Within B3LYP, Pb5GeTe6 (C2/m) is found to have a calculated E_g (direct) of 1.610 eV.